Computed values

Q: What does DFT-HSE06 give for K3SbO4 in P-43n (-4.5% biaxial strain in the (001) plane)?
A: The calculated lowest direct band-gap energy E_dir is 4.586 eV, the E_strained − E_unstrained is 22.39 meV per atom and the mean in-plane normal stress in the tension-positive convention is -3.968 GPa.

Q: What does HSE06+D3(BJ) give for C₁₄H₃₀Cl₂N₄O₈ in P1 (at 2 GPa)?
A: The calculated lowest direct band-gap energy E_dir is 6.280 eV.